With HSE06, we obtain for EuCuO2 (space group R-3m) a calculated minimum direct band gap of 2.18 eV.

Calculations on InMo2N3 (space group P-6m2, No. 187) with r2SCAN yield a density of 8.12 g/cc, an energy above the convex hull of competing phases of 77 meV atom⁻¹, a cohesion energy of 5.05 eV atom⁻¹ and an electronic DOS g(E_F) of 0.32 per eV per atom.

With r2SCAN, we obtain for alpha-Ga2O3 (space group R-3c) (no spin) a formation energy from the elements of -2.07 eV atom⁻¹. When Ga2O3 (monoclinic, C2/m) is measured, the formation enthalpy is -1089.1 kJ/mol (298 K).

Calculations on LiCaCuS2 (space group P3m1, No. 156) with r2SCAN yield a formation energy from the elements of -1.50 eV atom⁻¹.

Calculations on MoMn2C (space group Pnma, No. 62) with r2SCAN yield a formation energy from the elements of 0.04 eV atom⁻¹.

With r2SCAN+U, we obtain for Ni2InAlO5 (space group C2/m, No. 12) a density of 5.89 g/cc and an energy above the convex hull of competing phases of 49 meV atom⁻¹.

Calculations on Hf3Nb2Ge3 (space group P63/mcm, No. 193) with r2SCAN yield an incompressibility of 157 GPa.

Calculations on a (10-11) slab of Pd6VSe2S6 (space group R3, No. 146) with r2SCAN (remark: may be polar) yield a surface energy σ of 0.73 J m⁻².

With r2SCAN, we obtain for Cu5In3 (space group Pm, No. 6) an incompressibility of 84 GPa.

With r2SCAN+rVV10, we obtain for Al2HfS5 (space group P-1, No. 2) a density of 4.06 g/cc, an energy above the convex hull of competing phases of 68 meV atom⁻¹ and a cohesion energy of 5.09 eV atom⁻¹.

Calculations on L10 TaIr with r2SCAN+rVV10 yield a density of 19.74 g/cc, a cohesion energy of 8.62 eV atom⁻¹ and an electronic DOS g(E_F) of 0.671 per eV per atom.

With r2SCAN, we obtain for a (110) slab of Ta3W (space group P4/mmm, No. 123) an E_vac − E_F of 4.83 eV.

Calculations on GaSnNO4 (space group Pmn21) with r2SCAN+rVV10 yield an energy above the convex hull of competing phases of 34 meV atom⁻¹ and a cohesion energy of 4.84 eV atom⁻¹.

Calculations on Li3NbTe4 (space group P-43m, No. 215) with r2SCAN+rVV10 yield a cell volume per atom of 34.6 Å3/atom.

With r2SCAN, we obtain for Y2TaO5 (space group Pnma, No. 62) a formation energy from the elements of -3.48 eV atom⁻¹.

Calculations on Mg19C3N7S2I (space group P63/mmc, No. 194) with r2SCAN yield a density of 2.79 g/cc and a cohesion energy of 3.70 eV atom⁻¹.

Calculations on a (01-13) slab of NaInSb (space group P-3m1, No. 164) with r2SCAN+rVV10 yield a surface energy σ of 0.41 J m⁻².

Calculations on ZrWMoO7 (space group P21, No. 4) with r2SCAN+rVV10 yield a density of 6.81 g/cc, an energy above the convex hull of competing phases of 30 meV atom⁻¹, a cohesion energy of 6.72 eV atom⁻¹ and an electronic DOS g(E_F) of 0.05 per eV per atom.

Calculations on Mn2FeWO6 (space group P1) with r2SCAN+U+rVV10 yield a cell volume per atom of 11.2 Å3/atom.

Calculations on Y3Pt4Ge4 (space group Immm, No. 71) with r2SCAN yield a density of 10.86 g/cc, a cohesion energy of 5.66 eV atom⁻¹ and an electronic DOS g(E_F) of 0.342 per eV per atom.

Calculations on Pt2Au2ZrO5 (space group P21/m, No. 11) with r2SCAN yield a density of 11.82 g/cc, a cohesion energy of 5.15 eV atom⁻¹ and an electronic DOS g(E_F) of 0.09 per eV per atom.

Calculations on HfTi2O6 (space group Pca21, No. 29) with r2SCAN yield a formation energy from the elements of -3.47 eV atom⁻¹.

With r2SCAN, we obtain for ReFeNi2 (space group Cmcm, No. 63) a magnetization M of 0.00 μB/atom.

Calculations on Cd2Zn5Fe2S10 (space group Pma2, No. 28) with r2SCAN+rVV10 yield a formation energy from the elements of -0.77 eV atom⁻¹.

Calculations on the (101) surface of ZrWN2 (space group Pnma) with r2SCAN yield an E_vac − E_F of 3.48 eV.

Calculations on AlTe (space group R3m, No. 160) with HSE06 yield a calculated bandgap of 1.71 eV.

With r2SCAN+rVV10, we obtain for Y2Rh3AuHg2 (space group Pmmm, No. 47) an incompressibility of 139 GPa.

With r2SCAN, we obtain for ZrNbMn4 (space group R3m) a magnetization M of 0.77 μB/atom.

With r2SCAN, we obtain for a (100) slab of Ni2Pd4CuAu (space group P4/mmm, No. 123) an E_vac − E_F of 4.89 eV.

With r2SCAN, we obtain for Sr2CaY2Fe2Nb2As2N6S (space group I4/mmm, No. 139) a magnetization M of 0.00 μB/atom.

With r2SCAN+rVV10, we obtain for Li5AgHg3Sb4 (space group P-43m, No. 215) a cell volume per atom of 21.8 Å3/atom.

Calculations on Ni5B3 (space group Pnma, No. 62) with r2SCAN yield a density of 7.78 g/cc, an energy above the convex hull of competing phases of 70 meV atom⁻¹, a cohesion energy of 5.45 eV atom⁻¹ and an electronic DOS g(E_F) of 0.46 per eV per atom.